Calculated properties

With r²SCAN+D3(BJ), we obtain for Bi at the Zr position in ZrTe5 (zirconium pentatelluride) (Cmcm) (1 in 6) a lattice parameter along the a axis of 4.042 angstrom, a b lattice parameter of 14.96 angstrom, a c of 13.72 angstrom, a mean dopant–neighbour distance over the 8 closest atoms of 3.177 angstrom and a change in cell volume per atom of 2.473 %.

Calculations on Zr5RuSb3 (P63/mcm) with r2SCAN meta-GGA yield a lattice parameter along the a axis of 8.694 angstrom and a c of 5.863 angstrom.

Calculations on Bi at the Se position (next to 3 Zr) in ZrPtSe2Te2 (P3m1) (1 in 8) with r²SCAN+D3(BJ) yield a lattice parameter along the a axis of 3.886 angstrom, a c of 11.76 angstrom, a mean dopant–neighbour distance over the 3 closest atoms of 2.968 angstrom and a change in cell volume per atom of -0.373 %.

Calculations on Bi4STe5 (P1) with r²SCAN+D3(BJ) yield a lattice parameter along the a axis of 4.331 angstrom, a b lattice parameter of 7.486 angstrom and a c of 10.69 angstrom.

Calculations on Ni substituting for Co in TiNbMoCo (F-43m) (1 in 8) with DFT (PBEsol) yield a lattice parameter along the a axis of 6.147 angstrom, a mean dopant–neighbour distance over the 8 closest atoms of 2.674 angstrom and a change in cell volume per atom of 0.219 %.

Calculations on Zn substituting for Ru (site 2 of 2) in 9R-BaRuO3 (R-3m) (1 in 6) with r2SCAN meta-GGA yield a lattice parameter along the a axis of 5.763 angstrom, a c of 21.61 angstrom, a mean dopant–neighbour distance over the 6 closest atoms of 2.086 angstrom and a change in cell volume per atom of 0.667 %.

Calculations on Sb at the Se position in NiCo2Se4 (I41/amd) (1 in 16) with r2SCAN meta-GGA yield a lattice parameter along the a axis of 6.973 angstrom, a c of 9.858 angstrom, a mean dopant–neighbour distance over the 4 closest atoms of 2.505 angstrom and a change in cell volume per atom of 1.077 %.

With r2SCAN meta-GGA, we obtain for Ga substituting for W in SrWO4 (C2/c) (1 in 4) a lattice parameter along the a axis of 7.676 angstrom, a b lattice parameter of 12.00 angstrom, a c of 5.428 angstrom, a mean dopant–neighbour distance over the 4 closest atoms of 1.845 angstrom and a change in cell volume per atom of 0.582 %.

Calculations on Cr at the Ni position in inverse spinel nickel ferrite (Imma) (1 in 4) with r2SCAN meta-GGA yield a lattice parameter along the a axis of 5.953 angstrom, a b lattice parameter of 5.929 angstrom, a c of 8.363 angstrom, a mean dopant–neighbour distance over the 6 closest atoms of 1.999 angstrom and a change in cell volume per atom of 0.043 %.

Calculations on GaI2 (gallium diiodide) (C2) with HSE06 hybrid DFT yield a lattice parameter along the a axis of 11.11 angstrom, a b lattice parameter of 8.725 angstrom and a c of 7.287 angstrom.

Calculations on Ti2CoNi2Si4 (P3m1) with r2SCAN meta-GGA yield a lattice parameter along the a axis of 3.854 angstrom and a c of 9.609 angstrom.

Calculations on Ge at the As position (next to 4 Al) in GaAl2As3 (P63mc) (1 in 24) with r2SCAN meta-GGA yield a lattice parameter along the a axis of 3.999 angstrom, a c of 19.84 angstrom, a mean dopant–neighbour distance over the 4 closest atoms of 2.460 angstrom and a change in cell volume per atom of 0.196 %.

Calculations on Al at the Zn position in ZnIn3AsTe4 (P1) (1 in 4) with r2SCAN meta-GGA yield a lattice parameter along the a axis of 6.224 angstrom, a b lattice parameter of 7.581 angstrom, a c of 7.604 angstrom, a mean dopant–neighbour distance over the 4 closest atoms of 2.610 angstrom and a change in cell volume per atom of 0.844 %.

Calculations on Ni at the C position in CuBC4N4 (copper(I) tetracyanoborate) (P-43m) (1 in 16) with HSE06 hybrid DFT yield a lattice parameter along the a axis of 5.445 angstrom, a mean nearest-neighbor distance d_NN of the dopant site of 1.617 angstrom and a change in cell volume per atom of 0.234 %.

Calculations on Al at the Zn position (6-fold site) in Zn2VO4 (Imma) (1 in 8) with r2SCAN meta-GGA yield a lattice parameter along the a axis of 5.910 angstrom, a b lattice parameter of 5.909 angstrom, a c of 8.337 angstrom, a mean dopant–neighbour distance over the 6 closest atoms of 1.913 angstrom and a change in cell volume per atom of -1.520 %.

With r²SCAN+D3(BJ), we obtain for I at the S position (next to 1 Hf and 2 Sn) in HfSn3S2Se6 (Pm) (1 in 4) a lattice parameter along the a axis of 6.653 angstrom, a b lattice parameter of 3.788 angstrom, a c of 12.59 angstrom, a mean dopant–neighbour distance over the 3 closest atoms of 3.029 angstrom and a change in cell volume per atom of 3.939 %.